First-principles data

When a free-standing θ-Al2O3(001) slab (C2/m) with 6 cation layers (indexed on a 11.8 × 2.9 × 5.6 Å cell, 2×1 cell, with 1 × (O added as a peroxide) on each face per 34 Å² cell) is calculated with r2SCAN+rVV10 (remark: not checked against measurements), the surface stress f along the 5.81 Å cell axis (f > 0 for tension) is 4.48 N/m, the diagonal component of the surface stress tensor perpendicular to the 5.81 Å lattice vector (tension taken as positive) is 4.47 N/m and the abs. shear surface stress (along the 5.81 Å cell axis) is 0.14 N/m. When a β-Ga2O3(010) slab in vacuum (10 cation layers, bulk space group C2/m) (indexing cell 12.2 Å × 3.0 Å × 5.8 Å, HF uptake of 3 per 69 Å² per side) is calculated with r2SCAN+rVV10 (remark: not checked against measurements), the surface stress f along the 5.81 Å cell axis (f > 0 for tension) is -0.58 N/m, the diagonal component of the surface stress tensor perpendicular to the 5.81 Å lattice vector (tension taken as positive) is 0.12 N/m and the abs. shear surface stress (along the 5.81 Å cell axis) is 0.29 N/m.